Calculated properties

## pristine Co(0001), ordered monolayer of the alkyne C12H5F17 (R-C≡CH → RCC* + ½ H2, R = 1H,1H,2H,2H-perfluorodecyl), surface density 3.17 molecules per nm², 1 in each cell
optB88-vdW on rev-vdW-DF2 geometries results
remark: not checked against measurements; noisy by about 0.05 eV
work function Φ of the uncoated substrate: 5.24 eV

## pristine Pt(111), ordered monolayer of the alkyne C6H10 (R-C≡CH → RCC* + ½ H2, R = butyl), surface density 5 molecules per nm², 1 in each cell
optB88-vdW on rev-vdW-DF2 geometries results
remark: not checked against measurements; noisy by about 0.05 eV
work function Φ of the uncoated substrate: 5.99 eV

## pristine Rh(111), ordered monolayer of the alkyne C12H5F17 (R-C≡CH → RCC* + ½ H2, R = 1H,1H,2H,2H-perfluorodecyl), surface density 2.68 molecules per nm², 1 in each cell
optB88-vdW on rev-vdW-DF2 geometries results
remark: not checked against measurements; noisy by about 0.05 eV
work function Φ of the uncoated substrate: 5.46 eV

## bare W(110), ordered monolayer of the carboxylic acid C12H25NO2 (R-COOH → RCOO* + ½ H2, R = 11-aminoundecyl), 4.72 molecules per nm², 1 per cell
rev-vdW-DF2 results
remark: not checked against measurements
work function Φ of the uncoated substrate: 5.07 eV

## pristine Al(111), ordered monolayer of the phosphonic acid C4H11O3P (R-PO(OH)2 → RPO3* + H2, R = butyl), surface density 4.84 molecules per nm², 1 in each cell
r2SCAN+rVV10 on rev-vdW-DF2 geometries results
remark: not checked against measurements
work function Φ of the uncoated substrate: 4.21 eV

## pristine Re(0001), ordered monolayer of the carboxylic acid C5H10O2 (R-COOH → RCOO* + ½ H2, R = butyl), surface density 3.81 molecules per nm², 1 in each cell
optB88-vdW on rev-vdW-DF2 geometries results
remark: not checked against measurements; noisy by about 0.05 eV
work function Φ of the uncoated substrate: 5.27 eV

## bare Ta(110), ordered monolayer of the carboxylic acid C8H8O2 (R-COOH → RCOO* + ½ H2, R = benzyl), 5.21 molecules per nm², 2 per cell
rev-vdW-DF2 results
remark: not checked against measurements
work function Φ of the uncoated substrate: 5.00 eV

## pristine Ir(111), ordered monolayer of the thiol C7H8S (R-SH → RS* + ½ H2, R = benzyl), surface density 3.93 molecules per nm², 2 in each cell
r2SCAN+rVV10 on rev-vdW-DF2 geometries results
remark: not checked against measurements
work function Φ of the uncoated substrate: 5.65 eV